Relaxed structures from a DFT study of these cases:
- an O vacancy with added Cl near the interface of SiO2 on the polar faces of GaN
- an O vacancy near the interface of SiO2 on the polar faces of GaN

They can include metastable forms and reference structures, such as a clean host or a free molecule. Learned potentials proposed many of the starting structures, and made any amorphous part.

A periodic cell (ClGa79H6N75O72Si33, net moment 1 μB), relaxed in r2SCAN:
266
Lattice="11.4786 0 0 -0.4415 11.4701 0 0.483 -0.349 25.1699" pbc="T T T"
N 2.315 8.846 0.415
N 8.471 7.199 0.489
N 4.606 11.114 0.59
N 9.395 4.18 0.681
N 6.263 4.878 0.728
N 3.235 5.73 0.699
N 0.131 6.477 0.7
N 5.422 8.008 0.668
N 1.901 0.461 0.828
N 1.022 3.466 0.834
N 10.722 9.561 0.808
N 7.732 10.354 0.831
N 10.327 1.187 0.891
N 7.211 1.923 0.882
N 4.124 2.72 0.952
Ga 1.893 7.06 1.248
Ga 10.266 7.732 1.236
Ga 4.084 9.345 1.2
Ga 3.73 0.88 1.337
Ga 11.135 4.736 1.349
Ga 8.028 5.429 1.252
Ga 7.21 8.545 1.308
Ga 1.042 10.087 1.3
Ga 6.77 0.112 1.376
Ga 8.99 2.43 1.423
Ga 2.775 3.992 1.423
Ga 5.011 6.198 1.354
Ga 0.576 1.701 1.487
Ga 5.895 3.183 1.51
Ga 9.467 10.887 1.479
N 8.074 5.482 3.241
N 1.911 7.037 3.23
N 10.264 7.766 3.224
N 4.104 9.308 3.198
N 6.767 0.113 3.334
N 3.691 0.881 3.316
N 11.158 4.712 3.307
N 5.001 6.244 3.294
N 7.204 8.526 3.261
N 1.034 10.062 3.263
N 0.595 1.668 3.406
N 8.967 2.428 3.374
N 5.885 3.181 3.424
N 2.779 3.967 3.355
N 9.431 10.837 3.401
Ga 3.23 5.761 3.93
Ga 0.132 6.513 3.886
Ga 8.521 7.247 3.918
Ga 5.426 8.038 3.901
Ga 2.362 8.806 3.911
Ga 10.754 9.53 3.93
Ga 4.557 11.068 3.94
Ga 1.924 0.368 3.953
Ga 10.301 1.16 4.014
Ga 7.21 1.893 4.002
Ga 4.1 2.67 3.986
Ga 1.012 3.462 3.987
Ga 9.387 4.226 3.958
Ga 6.331 4.987 3.968
Ga 7.651 10.304 3.958
N 1.908 0.367 5.908
N 7.202 1.902 5.939
N 4.102 2.676 5.935
N 1.013 3.441 5.921
N 9.385 4.217 5.911
N 6.323 4.984 5.917
N 3.246 5.746 5.875
N 0.141 6.505 5.857
N 8.523 7.25 5.88
N 5.438 8.029 5.872
N 2.367 8.809 5.872
N 10.759 9.539 5.883
N 7.652 10.303 5.915
N 4.561 11.07 5.901
N 10.303 1.143 5.958
Ga 6.769 0.114 6.547
Ga 3.672 0.875 6.534
Ga 5.882 3.198 6.548
Ga 2.773 3.975 6.533
Ga 11.162 4.716 6.515
Ga 1.921 7.017 6.484
Ga 10.284 7.771 6.521
Ga 7.203 8.517 6.541
Ga 9.433 10.805 6.542
Ga 0.602 1.651 6.568
Ga 8.968 2.423 6.557
Ga 8.072 5.486 6.588
Ga 5.001 6.252 6.557
Ga 4.13 9.291 6.552
Ga 1.03 10.06 6.551
N 1.944 7.015 8.413
N 6.775 0.124 8.498
N 3.674 0.878 8.483
N 0.614 1.641 8.532
N 8.965 2.406 8.497
N 5.875 3.203 8.498
N 2.75 3.985 8.471
N 11.155 4.696 8.456
N 5.01 6.242 8.523
N 10.275 7.771 8.474
N 7.21 8.507 8.498
N 4.15 9.288 8.53
N 1.033 10.063 8.52
N 9.448 10.787 8.492
N 8.056 5.473 8.557
Ga 4.077 2.703 9.046
Ga 0.173 6.499 8.989
Ga 10.295 1.115 9.102
Ga 7.193 1.922 9.134
Ga 1.003 3.453 9.144
Ga 9.399 4.188 9.137
Ga 2.351 8.767 9.11
Ga 7.67 10.298 9.112
Ga 4.569 11.104 9.108
Ga 1.939 0.363 9.184
Ga 6.285 4.958 9.24
Ga 3.235 5.748 9.158
Ga 8.529 7.255 9.191
Ga 5.48 7.995 9.193
Ga 10.761 9.519 9.197
N 4.023 2.735 10.932
N 0.236 6.494 10.856
N 10.296 1.096 11.026
N 7.669 10.297 11.017
N 7.172 1.931 11.091
N 0.946 3.452 11.145
N 9.386 4.167 11.084
N 3.248 5.745 11.082
N 2.393 8.766 11.055
N 4.556 11.121 11.11
N 1.975 0.376 11.21
N 8.523 7.241 11.179
N 5.492 8.008 11.226
N 10.815 9.45 11.209
N 6.236 4.931 11.263
Ga 4.14 9.306 11.457
Ga 0.548 1.624 11.614
Ga 11.126 4.829 11.604
Ga 6.824 0.118 11.661
Ga 3.769 1.021 11.703
Ga 8.972 2.369 11.69
Ga 5.75 3.091 11.733
Ga 10.37 7.581 11.659
Ga 2.752 3.986 11.769
Ga 8.041 5.418 11.777
Ga 1.909 6.975 11.762
Ga 1.112 10.006 11.846
Ga 9.429 10.764 11.799
Ga 7.272 8.596 11.872
Ga 4.92 6.24 11.962
O 10.646 6.04 13.072
O 4.888 2.087 13.223
H 2.717 3.915 13.294
H 1.695 6.921 13.27
O 6.797 -0.008 13.439
O 9.065 2.095 13.499
O 8.204 5.28 13.574
O 1.5 9.772 13.602
O 7.414 9.014 13.664
O 4.735 6.361 13.79
Cl 0.35 0.89 13.87
Si 9.603 5.638 14.268
Si 7.117 10.429 14.397
Si 9.706 1.128 14.568
Si 4.927 2.47 14.825
O 6.02 3.687 14.931
O 3.1 8.077 14.918
Si 2.376 9.518 14.916
O 3.564 10.642 14.937
O 8.537 11.197 14.877
O 10.154 4.393 15.117
Si 3.857 6.663 15.115
O 9.554 6.935 15.243
O 3.455 2.926 15.336
O 2.73 5.481 15.32
O 5.402 1.235 15.745
O 6.116 10.302 15.679
O 10.222 1.868 15.893
O 0.916 3.475 15.866
Si 2.447 4.025 15.976
O 7.305 5.936 16.014
Si 4.737 11.11 15.964
Si 10.81 3.374 16.172
Si 6.742 4.4 16.2
O 1.497 9.657 16.257
Si 8.466 7.027 16.428
O 4.697 6.802 16.536
O 8.164 8.611 16.672
O 7.894 3.421 16.768
O 10.481 9.958 16.863
O 5.608 4.519 17.357
O 2.682 4.147 17.546
Si 0.482 9.646 17.49
Si 9.003 9.736 17.504
O 4.244 10.824 17.476
O 10.297 3.624 17.7
O 8.106 11.071 17.708
Si 5.215 6.013 17.875
O 9.045 6.517 17.855
Si 8.742 3.345 18.163
O 0.508 8.199 18.245
O 0.919 10.82 18.538
O 6.535 6.582 18.675
O 8.523 1.924 18.883
Si 4.866 -0.139 19.007
Si 7.994 0.402 19.023
Si 2.737 4.911 18.95
O 4.032 5.891 18.965
O 9.361 9.27 19.021
Si 8.051 6.095 19.075
O 6.404 0.323 19.159
O 3.974 1.201 19.241
O 8.196 4.481 19.188
O 1.427 5.834 19.186
Si 0.962 7.343 19.553
O 2.897 3.703 19.994
O 4.008 10.087 19.986
Si 1.199 -0.098 20.064
O 2.235 8.097 20.199
O 1.65 1.442 20.279
Si 3.131 2.135 20.28
O 8.539 6.77 20.447
Si 9.427 10.178 20.373
O 8.146 11.159 20.361
O 10.694 11.171 20.479
O 11.195 7.193 20.599
Si 2.858 9.405 20.922
O 1.678 10.504 21.065
Si 9.754 7.439 21.284
O 9.495 9.028 21.492
O 3.99 2.193 21.644
O 5.361 0.029 22.318
O 3.25 8.926 22.431
Si 4.851 1.471 22.786
O 9.666 6.775 22.785
O 5.731 8.952 23.389
O 4.936 4.46 23.488
O 11.069 4.596 23.514
O 2.341 5.027 23.543
O 1.14 7.637 23.483
O 6.069 2.229 23.553
O 9.797 2.224 23.594
O 8.381 4.415 23.612
O 6.982 6.552 23.631
O 1.133 1.178 23.708
O 7.802 -0.255 23.784
O 4.284 6.901 23.779
O 8.318 8.628 23.821
Si 2.308 8.692 23.754
O 9.925 10.644 23.816
Ga 5.614 10.692 23.765
O 3.71 1.036 23.926
Ga 6.621 3.997 23.948
Ga 0.779 5.89 23.91
Si 8.538 7.041 23.919
O 1.663 10.191 23.856
Si 9.808 3.763 24.026
Ga 10.869 0.886 24.088
Si 3.79 5.37 24.072
Si 5.745 7.55 24.067
Si 2.327 0.272 24.237
Si 8.458 10.162 24.231
H 7.664 1.54 25.025
H 1.516 3.063 24.98
H 11.149 9.334 24.962
H 4.685 2.394 25.106

A periodic cell (ClGa79H6N75O72Si33, charge -1), relaxed in r2SCAN:
266
Lattice="11.4786 0 0 -0.4415 11.4701 0 0.483 -0.349 25.1699" pbc="T T T"
N 2.308 8.866 0.415
N 8.469 7.218 0.487
N 4.61 11.134 0.58
N 9.399 4.196 0.674
N 6.267 4.897 0.719
N 3.24 5.747 0.689
N 0.131 6.489 0.699
N 5.423 8.034 0.66
N 1.901 0.476 0.837
N 1.03 3.481 0.829
N 10.722 9.578 0.807
N 7.736 10.376 0.823
N 10.332 1.203 0.886
N 7.219 1.941 0.871
N 4.135 2.738 0.945
Ga 1.896 7.074 1.246
Ga 10.27 7.749 1.238
Ga 4.086 9.368 1.198
Ga 3.735 0.9 1.335
Ga 8.034 5.445 1.251
Ga 5.017 6.219 1.347
Ga 7.214 8.567 1.308
Ga 1.04 10.104 1.312
Ga 6.774 0.132 1.372
Ga 8.997 2.446 1.424
Ga 2.785 4.008 1.417
Ga 11.14 4.748 1.351
Ga 0.58 1.719 1.493
Ga 5.905 3.201 1.506
Ga 9.471 10.904 1.48
N 8.093 5.498 3.233
N 1.928 7.055 3.217
N 10.281 7.784 3.22
N 4.121 9.328 3.189
N 6.786 0.132 3.324
N 3.709 0.899 3.308
N 2.799 3.982 3.345
N 11.176 4.728 3.303
N 5.021 6.26 3.282
N 7.223 8.544 3.254
N 1.049 10.079 3.262
N 0.611 1.685 3.404
N 8.986 2.444 3.368
N 5.908 3.196 3.413
N 9.448 10.855 3.397
Ga 3.249 5.779 3.921
Ga 0.152 6.53 3.885
Ga 8.539 7.262 3.919
Ga 5.445 8.055 3.897
Ga 2.38 8.823 3.908
Ga 10.771 9.548 3.937
Ga 4.578 11.089 3.941
Ga 1.944 0.386 3.955
Ga 10.319 1.176 4.02
Ga 7.23 1.909 4.005
Ga 4.125 2.686 3.986
Ga 1.034 3.479 3.988
Ga 9.406 4.241 3.959
Ga 6.351 5 3.967
Ga 7.668 10.323 3.96
N 0.174 6.524 5.846
N 1.941 0.383 5.899
N 7.237 1.917 5.936
N 4.143 2.692 5.926
N 1.047 3.458 5.913
N 9.416 4.229 5.905
N 6.359 4.991 5.907
N 3.275 5.765 5.855
N 8.554 7.261 5.873
N 5.471 8.043 5.854
N 2.396 8.829 5.855
N 10.79 9.557 5.883
N 7.683 10.321 5.907
N 4.599 11.093 5.891
N 10.333 1.159 5.957
Ga 3.704 0.892 6.538
Ga 2.814 3.993 6.523
Ga 11.194 4.736 6.51
Ga 5.034 6.262 6.541
Ga 1.957 7.04 6.483
Ga 10.316 7.787 6.519
Ga 7.234 8.534 6.539
Ga 4.162 9.311 6.541
Ga 6.806 0.133 6.562
Ga 0.636 1.666 6.569
Ga 9 2.437 6.568
Ga 5.923 3.207 6.567
Ga 8.104 5.496 6.593
Ga 1.066 10.077 6.559
Ga 9.461 10.82 6.55
N 2.811 4.002 8.446
N 11.195 4.723 8.438
N 1.993 7.044 8.402
N 6.835 0.145 8.505
N 3.712 0.895 8.471
N 0.659 1.662 8.519
N 9.014 2.419 8.501
N 5.939 3.202 8.516
N 5.053 6.24 8.482
N 10.319 7.785 8.464
N 7.254 8.522 8.482
N 4.193 9.311 8.482
N 1.079 10.08 8.52
N 9.488 10.801 8.496
N 8.1 5.476 8.556
Ga 4.128 2.713 9.05
Ga 0.226 6.521 8.982
Ga 10.347 1.137 9.107
Ga 1.06 3.484 9.114
Ga 3.284 5.768 9.143
Ga 2.424 8.798 9.135
Ga 7.704 10.304 9.122
Ga 4.616 11.114 9.116
Ga 1.982 0.386 9.202
Ga 7.264 1.929 9.196
Ga 9.452 4.193 9.152
Ga 6.321 4.974 9.249
Ga 8.568 7.262 9.179
Ga 5.498 8.004 9.165
Ga 10.813 9.529 9.181
N 0.292 6.534 10.847
N 4.084 2.752 10.933
N 10.374 1.088 11.016
N 7.735 10.288 11.049
N 4.635 11.161 11.04
N 1.024 3.514 11.058
N 9.462 4.166 11.091
N 3.299 5.773 11.056
N 5.527 7.979 11.09
N 2.464 8.808 11.054
N 2.026 0.402 11.22
N 7.279 1.946 11.175
N 8.583 7.229 11.158
N 10.848 9.473 11.207
N 6.281 4.94 11.274
Ga 11.202 4.858 11.579
Ga 4.225 9.329 11.648
Ga 9.493 10.787 11.61
Ga 6.859 0.127 11.719
Ga 3.84 1.015 11.687
Ga 0.646 1.708 11.652
Ga 5.804 3.095 11.743
Ga 2.805 4.019 11.743
Ga 1.981 7.024 11.745
Ga 10.419 7.596 11.653
Ga 8.098 5.406 11.762
Ga 7.26 8.524 11.801
Ga 1.182 10.029 11.844
Ga 9.08 2.387 11.886
Ga 4.956 6.293 11.951
O 10.679 6.12 13.063
O 4.917 2.018 13.219
H 2.777 3.958 13.266
H 1.76 6.924 13.252
O 0.321 1.864 13.441
O 4.585 9.501 13.388
O 6.945 -0.119 13.496
O 8.291 5.19 13.557
O 7.125 8.762 13.616
O 1.372 9.746 13.617
O 4.664 6.417 13.784
Si 10.277 1.685 13.912
Si 6.023 9.891 14.033
Cl 9.576 10.966 13.957
Si 9.629 5.732 14.255
Si 4.918 2.409 14.818
O 6.031 3.615 14.908
Si 2.2 9.507 14.967
Si 3.804 6.706 15.126
O 2.976 8.09 15.088
O 10.244 4.622 15.233
O 9.425 7.068 15.155
O 3.147 10.803 15.246
O 3.465 2.927 15.309
O 2.718 5.482 15.335
O 10.215 2.037 15.485
O 5.707 10.102 15.621
O 5.341 1.182 15.777
O 0.945 3.482 15.892
Si 2.47 4.019 15.97
O 7.263 5.893 15.959
Si 10.837 3.416 16.11
Si 4.505 11.097 16.063
Si 6.726 4.356 16.172
O 1.169 9.498 16.215
Si 8.367 7.037 16.372
O 4.681 6.779 16.546
O 7.895 3.396 16.738
O 7.967 8.581 16.687
O 10.258 9.979 16.97
O 5.599 4.478 17.334
O 2.729 4.109 17.547
Si 0.286 9.639 17.514
Si 8.769 9.698 17.548
O 10.304 3.451 17.65
O 4.211 10.841 17.622
O 7.86 11.027 17.74
O 9.015 6.509 17.774
Si 5.201 5.969 17.864
Si 8.743 3.283 18.122
O 0.333 8.239 18.358
O 0.832 10.84 18.492
O 6.534 6.521 18.663
O 8.486 1.889 18.883
Si 2.711 4.897 18.935
O 4.038 5.835 18.983
Si 8.069 6.062 19.023
Si 4.795 -0.09 19.123
Si 7.884 0.404 19.079
O 8.254 4.452 19.14
O 1.409 5.855 19.102
O 9.104 9.203 19.058
O 6.306 0.432 19.319
O 3.862 1.227 19.302
Si 0.921 7.331 19.564
Si 1.102 -0.123 20.034
O 2.754 3.71 20.022
O 3.948 10.123 20.083
O 2.219 8.068 20.186
O 1.545 1.411 20.328
Si 3.009 2.149 20.331
O 8.564 6.715 20.408
Si 9.314 10.136 20.374
O 8.056 11.147 20.405
O 10.587 11.127 20.399
O 11.209 7.119 20.664
Si 2.779 9.392 20.934
O 1.548 10.441 21.036
Si 9.744 7.397 21.281
O 9.486 8.988 21.487
O 3.888 2.217 21.689
O 5.345 0.068 22.313
O 3.193 8.93 22.441
Si 4.813 1.499 22.79
O 9.635 6.758 22.79
O 5.717 8.978 23.373
O 6.037 2.26 23.544
O 4.936 4.499 23.466
O 11.067 4.604 23.505
O 2.338 5.059 23.532
O 1.097 7.66 23.509
O 9.797 2.235 23.588
O 8.374 4.415 23.605
O 6.972 6.575 23.63
O 1.134 1.203 23.712
O 7.797 -0.239 23.773
O 4.277 6.93 23.778
O 8.313 8.648 23.815
Si 2.272 8.709 23.774
Ga 5.606 10.721 23.753
O 9.921 10.663 23.8
O 3.707 1.035 23.95
Ga 6.613 4.02 23.944
Ga 0.768 5.902 23.911
Si 8.525 7.061 23.924
O 1.632 10.212 23.863
Si 9.804 3.775 24.021
Ga 10.87 0.902 24.088
Si 3.789 5.398 24.064
Si 5.737 7.579 24.061
Si 8.455 10.182 24.225
Si 2.316 0.287 24.253
H 7.678 1.559 25.015
H 1.519 3.074 24.976
H 11.153 9.349 24.96
H 4.706 2.411 25.101

A periodic cell (ClGa79H6N75O72Si33, charge +1), relaxed in HSE06:
266
Lattice="11.4786 0 0 -0.4415 11.4701 0 0.483 -0.349 25.1699" pbc="T T T"
N 2.309 8.842 0.44
N 8.463 7.197 0.507
N 4.599 11.11 0.614
N 9.387 4.177 0.705
N 6.253 4.872 0.747
N 3.229 5.725 0.716
N 0.125 6.473 0.722
N 5.415 8.004 0.691
N 10.714 9.558 0.832
N 1.895 0.453 0.853
N 10.317 1.183 0.916
N 7.203 1.918 0.908
N 1.014 3.46 0.856
N 7.724 10.347 0.861
N 4.116 2.713 0.971
Ga 10.259 7.728 1.248
Ga 4.077 9.341 1.212
Ga 8.018 5.425 1.258
Ga 1.887 7.055 1.258
Ga 7.202 8.539 1.32
Ga 1.034 10.081 1.312
Ga 6.762 0.107 1.391
Ga 3.723 0.875 1.351
Ga 8.982 2.427 1.438
Ga 2.768 3.987 1.432
Ga 11.128 4.732 1.361
Ga 5.003 6.194 1.364
Ga 0.568 1.695 1.499
Ga 5.885 3.178 1.523
Ga 9.46 10.883 1.495
N 1.902 7.034 3.245
N 10.255 7.764 3.243
N 4.095 9.305 3.216
N 3.68 0.878 3.335
N 11.149 4.709 3.324
N 8.064 5.48 3.254
N 4.991 6.241 3.308
N 7.194 8.523 3.28
N 1.024 10.058 3.282
N 6.758 0.109 3.355
N 0.585 1.665 3.424
N 8.958 2.425 3.395
N 5.875 3.178 3.44
N 2.769 3.964 3.369
N 9.421 10.834 3.424
Ga 3.22 5.758 3.933
Ga 0.125 6.51 3.888
Ga 8.511 7.244 3.923
Ga 5.415 8.034 3.906
Ga 2.353 8.801 3.916
Ga 10.744 9.527 3.938
Ga 4.546 11.064 3.946
Ga 1.914 0.365 3.957
Ga 10.291 1.157 4.022
Ga 7.198 1.891 4.007
Ga 4.09 2.667 3.989
Ga 1.003 3.46 3.991
Ga 9.377 4.226 3.96
Ga 6.32 4.985 3.97
Ga 7.641 10.3 3.965
N 1.897 0.365 5.92
N 4.089 2.675 5.944
N 1.002 3.44 5.931
N 9.374 4.217 5.921
N 6.311 4.983 5.923
N 3.234 5.744 5.884
N 0.131 6.502 5.867
N 8.511 7.248 5.891
N 5.426 8.026 5.883
N 2.356 8.805 5.884
N 10.747 9.537 5.904
N 7.642 10.301 5.935
N 4.548 11.067 5.914
N 10.291 1.141 5.98
N 7.188 1.901 5.951
Ga 6.753 0.114 6.541
Ga 3.66 0.875 6.53
Ga 8.952 2.427 6.548
Ga 5.867 3.199 6.543
Ga 2.762 3.975 6.531
Ga 11.151 4.715 6.512
Ga 1.909 7.014 6.484
Ga 10.273 7.763 6.514
Ga 7.189 8.512 6.538
Ga 1.024 10.058 6.544
Ga 9.42 10.802 6.542
Ga 0.595 1.652 6.562
Ga 8.058 5.484 6.583
Ga 4.988 6.248 6.553
Ga 4.119 9.288 6.551
N 1.929 7.012 8.417
N 6.756 0.124 8.504
N 3.656 0.879 8.485
N 0.604 1.643 8.542
N 8.947 2.413 8.499
N 5.86 3.203 8.499
N 2.736 3.985 8.475
N 11.142 4.695 8.46
N 4.995 6.239 8.524
N 10.262 7.763 8.479
N 7.193 8.505 8.506
N 4.136 9.286 8.538
N 1.026 10.061 8.527
N 9.434 10.787 8.531
N 8.04 5.475 8.558
Ga 4.064 2.704 9.041
Ga 0.163 6.492 8.988
Ga 10.285 1.145 9.057
Ga 7.173 1.926 9.124
Ga 0.994 3.46 9.138
Ga 9.384 4.198 9.127
Ga 2.342 8.76 9.105
Ga 10.771 9.495 9.148
Ga 7.627 10.293 9.08
Ga 4.545 11.105 9.099
Ga 1.93 0.363 9.182
Ga 6.269 4.958 9.235
Ga 3.222 5.745 9.155
Ga 8.513 7.25 9.186
Ga 5.46 7.987 9.186
N 4.007 2.736 10.929
N 0.215 6.504 10.858
N 10.28 1.105 11.022
N 7.66 10.305 11.03
N 7.152 1.934 11.084
N 0.92 3.453 11.147
N 9.373 4.171 11.075
N 3.231 5.746 11.081
N 2.372 8.768 11.052
N 4.537 11.119 11.099
N 1.965 0.378 11.218
N 8.507 7.244 11.174
N 5.474 8.014 11.22
N 6.221 4.932 11.258
N 10.792 9.457 11.251
Ga 4.121 9.306 11.44
Ga 9.439 10.767 11.4
Ga 0.552 1.631 11.603
Ga 11.109 4.835 11.602
Ga 6.785 0.136 11.659
Ga 3.764 1.028 11.704
Ga 8.934 2.394 11.681
Ga 5.728 3.1 11.729
Ga 10.343 7.558 11.678
Ga 2.738 3.987 11.764
Ga 8.024 5.418 11.775
Ga 1.895 6.975 11.761
Ga 7.245 8.573 11.868
Ga 1.125 10.011 11.867
Ga 4.903 6.237 11.963
O 10.616 6.05 13.065
O 4.874 2.082 13.215
H 2.696 3.89 13.292
H 1.666 6.923 13.272
O 6.752 -0.051 13.422
O 9.046 2.076 13.471
O 8.198 5.27 13.565
O 7.435 9.012 13.637
O 1.519 9.758 13.611
Cl 11.693 0.68 13.792
O 4.724 6.359 13.784
Si 9.587 5.628 14.272
Si 7.094 10.408 14.378
Si 9.68 1.131 14.553
O 8.544 11.17 14.747
Si 4.915 2.446 14.827
O 6.014 3.653 14.941
O 3.078 8.036 14.927
Si 2.372 9.481 14.939
O 3.568 10.59 14.964
O 10.16 4.373 15.089
Si 3.849 6.633 15.119
O 3.446 2.901 15.334
O 2.731 5.444 15.3
O 9.537 6.909 15.257
O 5.386 1.201 15.728
O 6.126 10.291 15.674
O 0.911 3.444 15.835
O 10.226 1.856 15.857
Si 2.437 4.001 15.972
O 7.301 5.896 16.019
Si 4.736 11.082 15.979
Si 10.809 3.362 16.157
Si 6.733 4.365 16.213
O 1.476 9.619 16.262
Si 8.452 6.991 16.448
O 4.694 6.761 16.533
O 8.152 8.572 16.692
O 7.89 3.391 16.771
O 10.469 9.902 16.867
O 5.599 4.485 17.362
O 2.643 4.141 17.539
Si 0.469 9.606 17.502
Si 8.999 9.692 17.523
O 4.265 10.803 17.492
O 10.292 3.598 17.679
O 8.114 11.036 17.706
Si 5.208 5.978 17.879
O 9.033 6.477 17.866
Si 8.743 3.315 18.162
O 0.511 8.166 18.262
O 0.898 10.792 18.532
O 6.529 6.537 18.679
O 8.534 1.89 18.869
Si 4.881 -0.173 19.029
Si 8.005 0.371 19.023
Si 2.724 4.883 18.953
O 4.02 5.861 18.956
O 9.361 9.242 19.036
Si 8.044 6.056 19.087
O 6.418 0.288 19.167
O 8.2 4.443 19.192
O 1.421 5.804 19.213
O 3.991 1.163 19.267
Si 0.958 7.314 19.575
O 2.903 3.665 19.975
O 4.019 10.049 19.997
Si 1.199 -0.127 20.06
O 2.232 8.066 20.214
O 1.653 1.41 20.267
Si 3.133 2.103 20.285
Si 9.43 10.152 20.383
O 8.159 11.14 20.36
O 8.536 6.734 20.453
O 10.701 11.135 20.491
O 11.187 7.173 20.615
Si 2.86 9.375 20.928
O 1.685 10.478 21.051
Si 9.742 7.415 21.292
O 9.48 9.002 21.5
O 3.969 2.179 21.66
O 5.359 0.036 22.345
O 3.238 8.909 22.443
Si 4.835 1.472 22.806
O 9.643 6.767 22.799
O 5.718 8.952 23.421
O 4.941 4.488 23.494
O 11.058 4.6 23.545
O 1.14 7.631 23.518
O 6.039 2.24 23.579
O 9.795 2.226 23.623
O 8.374 4.415 23.646
O 2.341 5.025 23.566
O 1.125 1.165 23.747
O 6.972 6.555 23.655
O 7.794 -0.258 23.83
O 4.27 6.911 23.813
O 8.306 8.625 23.848
Si 2.309 8.682 23.772
Ga 5.61 10.693 23.784
O 3.701 1.03 23.95
Ga 0.78 5.883 23.927
Si 8.525 7.039 23.935
O 1.672 10.184 23.879
O 9.913 10.638 23.855
Si 9.801 3.764 24.049
Ga 6.612 3.999 23.96
Ga 10.858 0.882 24.107
Si 3.788 5.376 24.088
Si 5.737 7.55 24.09
Si 2.323 0.264 24.262
Si 8.448 10.155 24.262
H 1.506 3.053 25.004
H 11.139 9.334 24.988
H 7.658 1.532 25.054
H 4.682 2.38 25.127
